According to r²SCAN+rVV10, (CO2)(TeF6) [Cmmm, #65] has an energy gain upon hole self-trapping of 0.28 eV and a self-trapped hole level depth of 0.61 eV.
According to r2SCAN, Si6N7 [P6/m, #175] has a formation energy of -1.01 eV atom⁻¹.
According to r2SCAN, the (110) surface of Ag5In5Sn2(SO4)12 [P2/m] (remark: perhaps lowered by a distortion) has a surface energy of 1.09 J/m2.
According to r2SCAN, Zr2Fe [I4/mcm, #140] (spin-paired calculation) has a ρ of 7.10 g/cc, an E_coh of 5.29 eV atom⁻¹ and a Fermi-level density of states of 0.792 per eV per atom.
At the r2SCAN level, SiB3N4 [R-3m, #166] shows a ρ of 2.41 g/cc, an energy above the convex hull of competing phases of 151 meV per atom and an E_coh of 6.44 eV atom⁻¹.
At the r2SCAN level, HfNTe [C2/m, #12] shows a G of 12 GPa and an elastic modulus of 32 GPa.
According to r²SCAN+rVV10, Si3C3H [R-3m] has a formation energy of -0.25 eV atom⁻¹.
At the r²SCAN+U level, the (100) surface plane of Mn5O8 [C2/m, #12] (on: cation) shows an E_ads (CO, metal/metalloid ion site) of -0.56 eV, an E_ads (H2O, metal/metalloid ion site) of -0.95 eV and a relative energy of adsorption ΔEad(CO) − ΔEad(H2O) at a surface metal or metalloid ion of 0.38 eV.
At the r2SCAN level, the (100) surface of K2CdSnO4 [I-4] shows an ionization potential of 5.94 eV.
At the RPBE against the same mixture relaxed again level, Hf2AlN MAX phase [P6_3/mmc, #194] (compare: mixture) shows a RPBE energy relative to the mixture of competing phases of 9 meV per atom.
At the r2SCAN level, Mn5CuSb3 [P4/nmm, #129] shows a bulk modulus B0 of 50 GPa.
According to r2SCAN, KTa2MoSi6N12 [P-62m, #189] has a formation energy of -1.20 eV atom⁻¹.
At the r2SCAN level, YAlB2O6 [C2/c, #15] shows a bulk modulus B0 of 225 GPa.
At the r²SCAN+rVV10 level, SbCNS3F6 [P-1, #2] shows a formation energy of -1.39 eV atom⁻¹.
At the r²SCAN+rVV10 level, Ni23Ge6Se4 [C222] (remark: the magnetic order is undecided) shows a largest atom-resolved magnetic moment of 0.19 μ_B, a μ_0M_s of 0.00 T, an abs((N_↑ − N_↓)/(N_↑ + N_↓)) at EF of 0.00 % and a lowest energy among non-FM spin configurations, referenced to FM of 0.0 meV per magnetic atom.
At the r2SCAN level, CaPrPd6 [P4/mmm, #123] shows a G of 44 GPa and an elastic modulus of 117 GPa.